Computed values

Ta6Co8Be15(110) surface (Fm-3m, #225), no spin by r2SCAN -> surface energy 2.91 J/m²
Sc6Ta3C6S2Br(0001) surface (P63/mmc, #194) by r2SCAN -> surface energy 0.36 J/m²
Co4AlSi3(2-1-13) surface (R3, #146) by r2SCAN -> surface energy 2.36 J/m²
alpha-MoO3 (Pnma), (010) surface by r2SCAN+rVV10 -> surface energy 0.21 J/m²
SrTa4O11(10-10) surface (P6322, #182) by r2SCAN -> surface energy 1.23 J/m²
K2AgBi(100) surface (Cmcm, #63) by r2SCAN+rVV10 -> surface energy 0.30 J/m²
Mg4As2Te(210) surface (Fd-3m, #227) by r2SCAN+rVV10 -> surface energy 0.86 J/m²
hexagonal WSi2 (P6222), (11-21) surface by r2SCAN+rVV10 -> surface energy 2.34 J/m²
cubic Cs2TiI6(111) surface by r2SCAN -> surface energy 0.07 J/m²
Hf2GeB2(10-10) surface (P63/mmc, #194) by r2SCAN -> surface energy 2.36 J/m²
Ba2NiGe2 (Cmmm), (110) surface, no spin by r2SCAN -> surface energy 0.51 J/m²
ScMo(PO4)3(01-12) surface (R-3, #148) by r2SCAN -> surface energy 0.70 J/m²
LiMg2AlF8(104) surface (P-421m, #113) by r2SCAN -> surface energy 0.78 J/m²
Zn3GaS4Cl (Cmc21), (010) surface by r2SCAN+rVV10 -> surface energy 0.12 J/m²
tetragonal Na3SbS4 (P-421c), (101) surface by r2SCAN -> surface energy 0.25 J/m²
Na3TaO4(010) surface (Pmn21, #31) by r2SCAN -> surface energy 0.40 J/m²
Zr2W3Os(10-11) surface (R-3m, #166) by r2SCAN -> surface energy 3.06 J/m²
ZnWN2(10-10) surface (P63mc, #186) by r2SCAN -> surface energy 2.17 J/m²
Ni5PtZn2(100) surface (I4/mmm, #139) by r2SCAN+rVV10 -> surface energy 2.30 J/m²
Bi2In3S7(100) surface (Cmc21, #36) by r2SCAN+rVV10 -> surface energy 0.25 J/m²
RaAg2GeS4 (P3121), (01-12) surface by r2SCAN+rVV10 (remark: perhaps lowered by a distortion) -> surface energy 0.57 J/m²
Ba9Sn4O17(001) surface (I-4, #82) by r2SCAN (remark: may be polar) -> surface energy 1.00 J/m²
LiGa2PN4(102) surface (I-4, #82) by r2SCAN -> surface energy 2.09 J/m²
ZnNiP2S6 (P21), (001) surface by r2SCAN+rVV10 -> surface energy 0.47 J/m²